DFT results

(1 0 0)-oriented Nb4W5 surface (#139), 19.2 Å film; r2SCAN+D3(BJ)-ATM; mean density of states in a window of roughly ±0.2 eV centred on E_F: 0.669 states/eV per atom
(1 0 0)-oriented Ru4NiSi5 surface (#12), 11.7 Å film; LDA; mean density of states in a window of roughly ±0.2 eV centred on E_F: 0.374 states/eV per atom
Rb2TiBrI5 (#107); HSE06; calculated widest DOS gap near the Fermi level E_F: 1.854 eV; calculated HOMO-LUMO gap: 1.854 eV
Na3AlAs2 (Ibam), Sn substituting for As, 1 in 16; r²SCAN; a: 6.938 Å; unit cell dimension b: 13.68 Å; unit-cell parameter c: 6.181 Å; average distance from the dopant site to its 2 nearest neighbors: 2.744 Å; volume change per atom: 1.233 %
YCuF6 (#148), substitutional cadmium on the copper site (Cd(Cu)), 1 in 4; r²SCAN; ΔE_sub: 0.49 eV
W3MoSi8 (#123), neutral antisite molybdenum on the tungsten sublattice (Mo(W)) (site 2 of 2), 48-atom cell; r²SCAN; mean density of states in a window of roughly ±0.4 eV centred on E_F: 0.101 states/eV per atom
BaMgGa4 (P6/mmm); LDA; mean density of states in a window of roughly ±0.4 eV centred on E_F: 0.473 states/eV per atom
Hf3ZrTi4As4 (#38); PET-OMAD-S (machine-learned potential); largest normal-mode wavenumber at the simulation cell's Brillouin-zone center: 336.2 cm-1; ΔE_mix vs. I4/mmm ZrTiAs and I4/mmm HfTiAs: 0.119 meV/atom